Task: estimate the SG4 result for MgY2Al (#225) (remark: without LO-TO splitting).
Answer: top optical phonon 240 cm-1

Task: estimate the DFT-r2SCAN result for Rb4HClBr2 (#10).
Answer: computed band gap 4.02 eV

Q: What does DFT-PBEsol give for KAuSi2 (#123) (remark: without LO-TO splitting)?
A: The top optical phonon is 708 cm-1.

Q: What does HSEsol+SOC give for RbLuRuH6 (#216)?
A: The computed smallest direct gap is 3.449 eV.

Task: estimate the DFT-r2SCAN result for Pt5AuIn2 (#139).
Answer: density 17.68 g/cm³, mean distance to the nearest neighbour 2.849 Å, lattice constant a 5.735 Å, lattice constant c 8.007 Å and mean distance from the Pt site to its 12 nearest neighbours 2.855 Å

Q: What does DFT-r2SCAN give for YMn2In (#160) (remark: doubtful: it relaxed to a cell whose proportions differ from the given one's by over 8%)?
A: The density of states within about 0.2 eV of the Fermi level is 0.715 states/eV per atom, the mean Fermi velocity is 3.012 10⁵ m/s, the spin polarisation near the Fermi level is -48.33 % and the largest spin moment on one atom is 4.046 μB.

Task: estimate the SG4 result for Ca2CuZn3 (#166).
Answer: density of states within about 0.2 eV of the Fermi level 0.541 states/eV per atom

Q: What does DFT-r2SCAN give for cubic BaFeO3 (#221) (-1.2% biaxial strain in the (111) plane) (remark: without LO-TO splitting)?
A: The top optical phonon is 470 cm-1.

Task: estimate the DFT-PBEsol result for KSrHgSb (#216) (remark: doubtful).
Answer: mean electronic relative permittivity 19.07, mean lattice thermal conductivity at 300 K 0.612 W/(m K), mean lattice thermal conductivity at 300 K with a single isotope of each element 0.614 W/(m K) and long-wavelength refractive index (mean over directions) 4.367

Q: What does r2SCAN+D4 give for Sr2CaB2O6 (C2/m)?
A: The static permittivity is 11.2.

Task: estimate the GW (G0W0@r2SCAN) result for Tl2FBr (#166).
Answer: computed band gap 3.14 eV

Task: estimate the DFT (LDA) result for 1T-Sc2CCl2 (P-3m1) (remark: without LO-TO splitting).
Answer: top optical phonon 610 cm-1

Task: estimate the HISS result for MnFe2Co3 (#123) (-1.2% biaxial strain in the (110) plane).
Answer: density of states within about 0.2 eV of the Fermi level 0.185 states/eV per atom, spin polarisation near the Fermi level 3.11 %, largest spin moment on one atom 3.821 μB, energy relative to the unstrained cell 3.373 meV/atom and mean in-plane stress, positive in tension -4.225 GPa

Task: estimate the TPSSh result for AgAu2TeSe3Br (#8).
Answer: computed band gap 1.43 eV

Q: What does optB88-vdW give for Sn7Si5C2 (#160) (remark: doubtful: it includes the strain energy of another functional's geometry)?
A: The energy of formation is 0.51 eV/atom.

Task: estimate the DFT (LDA) result for Y2IrSi2 (P4/mbm).
Answer: density of states within about 0.2 eV of the Fermi level 0.492 states/eV per atom